Calculations on an O atom (bonded to 4 In; 3.34 Å from the defect) at an O vacancy holding one H (charge +1; as H on metal; the missing O was bonded to 2 In and 2 Zn; nearest metals Zn at 1.8 Å, Zn at 1.9 Å, In at 2.0 Å, In at 2.6 Å and In at 3.7 Å) in amorphous indium gallium zinc oxide with an atomic ratio of In:Ga:Zn = 4:2:3 with HSE06 on r²SCAN geometries (remark: such values missed their lab check; a learned potential made the glass) yield a ¹⁷O quadrupolar coupling constant C_Q of 2.69 MHz.
Calculations on an O atom (bonded to 1 In, 1 Ga and 1 Zn; to 2 In, 1 Ga and 1 Zn without the defect; 3.89 Å from the defect) at an O vacancy holding one H (charge +1; as H on metal; the missing O was bonded to 2 In, 1 Ga and 1 Zn; nearest metals Ga at 1.6 Å, Zn at 2.0 Å, In at 2.2 Å, In at 2.6 Å and Zn at 3.3 Å) in InGaZnO₄ quenched into the amorphous state at 3 K ps⁻¹ with LAK on r²SCAN geometries (remark: such values missed their lab check; a learned potential made the glass) yield a ¹⁷O quadrupolar coupling constant C_Q of 4.21 MHz.
With r²SCAN with semicore states, we obtain for an O atom (bonded to 1 In, 1 Ga and 1 Zn at 1.85 to 2.05 Å) in amorphous indium gallium zinc oxide with an atomic ratio of In:Ga:Zn = 2:2:1 (sample 6, generated by quenching, no defect introduced) (remark: such values missed their lab check; a learned potential made the glass) a ¹⁷O quadrupolar coupling constant C_Q of 5.22 MHz.
Calculations on an O atom (bonded to 3 In; 3.05 Å from the defect) at an O vacancy (charge +2; the missing O was bonded to 4 In; nearest metals In at 2.3 Å, In at 2.4 Å, In at 2.5 Å, In at 2.6 Å and In at 3.6 Å) in amorphous In-Ga-Zn oxide (In:Ga:Zn = 3:1:1) with LAK on r²SCAN geometries (remark: such values missed their lab check; a learned potential made the glass) yield a ¹⁷O quadrupolar coupling constant C_Q of 4.80 MHz.
With LAK on r²SCAN geometries, we obtain for an O atom (bonded to 1 In and 3 Zn; to 1 In and 2 Zn without the defect; 2.76 Å from the defect) at interstitial H (charge -1; as a hydroxyl; nearest metals Zn at 2.4 Å, Zn at 2.4 Å, Zn at 2.5 Å, Ga at 2.8 Å and In at 3.0 Å) in amorphous In-Ga-Zn oxide (In:Ga:Zn = 1:1:2) (remark: such values missed their lab check; a learned potential made the glass; it may ionize in a larger cell; metals trap two of the electrons, and in HSE06 such forms are almost never as stable as charge +1) a ¹⁷O quadrupolar coupling constant C_Q of 3.77 MHz.
Calculations on an O atom (bonded to 3 Ga at 1.81 to 1.99 Å) in Ga₂O₃ (amorphous) (sample 3, generated by quenching, no defect introduced) with LAK on r²SCAN geometries (remark: such values missed their lab check; a learned potential made the glass) yield a ¹⁷O quadrupolar coupling constant C_Q of 6.31 MHz.
With r²SCAN, we obtain for an O atom (bonded to 2 In, 1 Ga and 1 Zn; 3.50 Å from the defect) at an O vacancy (charge +2; the missing O was bonded to 2 In and 2 Zn; nearest metals Zn at 2.3 Å, In at 2.4 Å, Zn at 2.5 Å, In at 2.6 Å and Zn at 3.0 Å) in amorphous indium gallium zinc oxide with an atomic ratio of In:Ga:Zn = 5:1:6 (remark: such values missed their lab check; a learned potential made the glass) a ¹⁷O quadrupolar coupling constant C_Q of 2.23 MHz and a quadrupolar asymmetry of 0.62.
Calculations on an O atom (bonded to 1 Ga and 2 Zn; 2.56 Å from the defect) at interstitial H (charge +1; as a hydroxyl; nearest metals Ga at 2.4 Å, Zn at 2.4 Å, Zn at 2.6 Å, Ga at 3.2 Å and Zn at 3.4 Å) in amorphous indium gallium zinc oxide with an atomic ratio of In:Ga:Zn = 1:3:6 with HSE06 on r²SCAN geometries (remark: such values missed their lab check; a learned potential made the glass) yield a ¹⁷O quadrupolar coupling constant C_Q of 5.53 MHz.